PET-OMAD-S (machine-learned potential) predicts that the Au-Cu-Sn-Bi compound AuCu5Sn4Bi2 [Cm] has a lowest optical phonon at the zone centre (negative if imaginary) of 35.73 cm⁻¹.
PBEsol predicts that CdCuSb [F-43m] has a density of states within about 0.2 eV of the Fermi level of 0.332 states/eV per atom and a mean Fermi velocity of 8.538 10⁵ m/s.
PET-OMat-S (machine-learned potential) gives MnCoB2 (manganese cobalt boride) [I-4m2] a bulk modulus of 280 GPa.
r2SCAN+D3(BJ) predicts that the Ca-Mg-Nb compound CaMg14Nb [P-6m2] (+1.6% biaxial strain in the (0001) plane) has a density of states within about 0.4 eV of the Fermi level of 0.561 states/eV per atom, an energy relative to the unstrained cell of 3.621 meV/atom and a mean in-plane stress, positive in tension of 1.540 GPa.